Calculated properties

Fe<sub>2</sub>Pt<sub>2</sub>Ni<sub>3</sub> (Cmmm, No. 65), +1% uniaxial strain parallel to [100] / PBEsol / longest Pt bond length in the first coordination shell 2.754 Å / mean lateral strain ε<sub>lat</sub> -0.304 %